| compound | symmetry | method | formation energy [eV per atom] |
|---|---|---|---|
| SrIn2Ag | P4/mmm, tetragonal | PET-OMat-S (machine-learned potential) | -0.25 |
| Al3P2As | P3m1, trigonal | PET-OMAD-S (machine-learned potential) | -0.51 |